Q: What does LDA give for CdHg2ZnTeS3 (Amm2, no. 38)?
A: The theoretical energy band gap is 0.0 eV.